| compound | space group | system | method | remark | result |
|---|---|---|---|---|---|
| orthorhombic ZnCd₂S₂Te | Imm2, #44 | (010) face, 8.4 Å thick film | SG4 | - | computed E_g (direct) 0.988 eV |
| hexagonal CrMoW₂N₄ | P-6m2, #187 | (11-20) face, 7.0 Å thick film | HSE06 hybrid DFT | - | E_vac − E_F 4.4 eV |
| TiNbWRu | Pmmm | neutral Ru vacancy, 32-atom cell, from the pure elements | PET-OMAD-S (machine-learned potential) | - | energy of formation 3.0 eV |
| CrRaS₂ | - | (001)-oriented slab, film thickness ~9 Å, plane indexed on the ordered lattice, O replacing the outermost S atoms | HSE06 hybrid DFT | - | electronic DOS in a window of about ±0.2 eV centered on the Fermi energy 0.077 states/eV per atom; DOS spin polarization near E_F 97.60 %; largest on-site spin moment 2.882 Bohr magnetons |
| tetragonal RhNb | P4/mmm, #123 | - | r²SCAN+rVV10 | - | electronic DOS in a window of about ±0.4 eV centered on the Fermi energy 0.805 states/eV per atom |
| orthorhombic RbCsS₂ | Imm2, #44 | - | M08-SO | - | computed max. energy gap near E_F 4.054 eV; computed energy gap between occupied and unoccupied states 4.054 eV |
| orthorhombic Al₃La₃Si | Imm2, #44 | (010) face, 8.8 Å thick film | HSE12+SOC | doubtful: it includes the strain energy of another functional's geometry | surface energy 1.2 J/m² |
| Sr3Al3SiGeNbO14 | P3 | - | HSE06 hybrid DFT | - | median optical excitation energy 12.00 eV |
| hexagonal Rh₃V | P6₃/mmc, #194 | (0001) face, 6.4 Å thick film | DFT (PBEsol) | - | electronic DOS in a window of about ±0.2 eV centered on the Fermi energy 1.208 states/eV per atom |
| ScMoB2 | Amm2 | neutral Sc-on-Mo antisite, 28-atom cell | r2SCAN meta-GGA | - | electronic DOS in a window of about ±0.4 eV centered on the Fermi energy 0.372 states/eV per atom |
| tetragonal AuBa₂Sb | P4/mmm, #123 | Sr replacing Ba (Sr_Ba), substituted fraction x = 1/16 | HSE06 hybrid DFT | - | substitutional energy 0.2 eV |
| cubic AlTa₆Ge | Pm-3, #200 | In replacing Ge (In_Ge), substituted fraction x = 1/4 | TM | doubtful: it includes the strain energy of another functional's geometry | substitutional energy 1.2 eV |
| trigonal InPdHf | P31m, #157 | - | HSE03 | - | electronic DOS in a window of about ±0.4 eV centered on the Fermi energy 0.365 states/eV per atom |
| monoclinic Sn₂VTi₂S₁₀ | C2/m, #12 | - | HSE06+D3(BJ) | - | largest on-site spin moment 1.071 Bohr magnetons |
| Ni3Sn2Bi | Cmcm | - | TM | - | electronic DOS in a window of about ±0.4 eV centered on the Fermi energy 0.513 states/eV per atom |
| Ge10Si5C | Pm | Al substituting for Ge (site 3 of 10), 1 in 20 | DFT (PBEsol) | - | substitutional energy 0.0 eV |
| monoclinic ZnSnGe₂O₆ | C2/c, #15 | (001) face, 10.6 Å thick film | HSE06 hybrid DFT | doubtful: it includes the strain energy of another functional's geometry | surface energy 0.5 J/m² |
| CaIrB | C2/m | (100) surface, 10.5 Å film | HSE06 hybrid DFT | doubtful: it includes the strain energy of another functional's geometry | surface energy 1.9 J/m² |
| rhombohedral Pd₃Mg₄ | R-3, #148 | neutral interstitial H (Hᵢ), Pd-rich environment, 28 atoms per supercell | vdW-DF-cx | doubtful: it includes the strain energy of another functional's geometry | energy of formation 0.0 eV |
| monoclinic Sn₂NbSe₅S | Cm, #8 | - | rVV10 | - | electronic DOS in a window of about ±0.4 eV centered on the Fermi energy 0.340 states/eV per atom; mixing energy relative to NbSn₂S₆ and NbSn₂Se₆ in the C2/m structure -9.176 meV/atom |
| trigonal AlIn₃As₂Sb₂ | P3m1, #156 | (11-20) face, 4.4 Å thick film | HISS+SOC | - | computed E_g (direct) 2.301 eV |
| Ta8Nb3 | C2/m | (110) surface, 4.4 Å film | r2SCAN meta-GGA | - | computed VBM–CBM gap 0.0 eV |
| SrAg3Ga9 | P-1 | neutral Ga vacancy (5-fold site), 26-atom cell, from the pure elements | r2SCAN meta-GGA | doubtful: a label or description may not fit the structure that was computed | energy of formation 0.1 eV |
| rhombohedral Co₂VSi₃ | R3m, #160 | Ni replacing Co (Ni_Co) (next to 7 Si and 1 V), substituted fraction x = 1/8 | DFT (PBEsol) | - | electronic DOS in a window of about ±0.4 eV centered on the Fermi energy 0.403 states/eV per atom |
| tetragonal Sr₄Sb₂O | I4mm, #107 | - | MACE-MPA-0 (machine-learned potential) | doubtful; without LO-TO splitting | highest-frequency Γ mode without LO–TO splitting 258 cm⁻¹ |
| tetragonal Sn₂MoNb₅ | P-4m2, #115 | neutral Nb monovacancy (V_Nb) (site 1 of 2), periodic cell with 32 atoms | HSE06 hybrid DFT | - | electronic DOS in a window of about ±0.4 eV centered on the Fermi energy 0.656 states/eV per atom |
| L21 AlCo₂Ti | - | Pt replacing Co (Pt_Co), substituted fraction x = 1/16 | r2SCAN meta-GGA | - | electronic DOS in a window of about ±0.4 eV centered on the Fermi energy 0.325 states/eV per atom; cell spin magnetic moment 9 Bohr magnetons; largest on-site spin moment 1.042 Bohr magnetons |
| monoclinic MnGeO₃ | - | - | HSE06 hybrid DFT | not the ground state | minimum interatomic distance 1.714 angstrom |
| orthorhombic BaP₂O₄H₄ | Ccce, #68 | F replacing O (F_O), substituted fraction x = 1/16 | r²SCAN+D3(BJ) | - | cell spin magnetic moment 1 Bohr magnetons; largest on-site spin moment 0.152 Bohr magnetons |
| MgCdO2 | Pmmn | (010) surface, 4.5 Å film | r2SCAN meta-GGA | - | electron affinity (EA) 3.3 eV |
| triclinic Ca₃Sr₂Ba₂ | P-1, #2 | (001) face, 17.4 Å thick film | DFT (PBEsol) | - | E_vac − E_F 2.7 eV |
| YSiTe₃ | - | neutral Si on the Te site (Si_Te) in a sheet, 40-atom cell, chemical potentials of the pure elements | HSE06 hybrid DFT | doubtful: it includes the strain energy of another functional's geometry | energy of formation 3.5 eV |